First-principles data

Q: What does DFT-LDA give for a 2D sheet of aluminum oxychloride (Pmmn, #59) (layer number N = 1)?
A: The electron affinity is 2.15 eV.

Q: What does rev-vdW-DF2 give for a sheet of MnSnCl6 (R3) (2 layers)?
A: The magnetic moment is 0.62 μB per atom.